Simulation summary

- Ga₂In₂MgBa (space group P3̄m1, trigonal): optB86b-vdW (remark: doubtful: it includes the strain energy of another functional's geometry) BaMgGa₄–BaMgIn₄ mixing energy (P6/mmm endmembers as reference) 21.59 meV per atom
- Ga₃InMgBa (space group P3m1, trigonal): hybrid DFT (HSE06) (remark: doubtful: it includes the strain energy of another functional's geometry) BaMgGa₄–BaMgIn₄ mixing energy (P6/mmm endmembers as reference) 22.16 meV per atom
- BaMgIn3Ga (space group P3m1): optB86b-vdW (remark: doubtful: it includes the strain energy of another functional's geometry) BaMgGa₄–BaMgIn₄ mixing energy (P6/mmm endmembers as reference) 19.71 meV per atom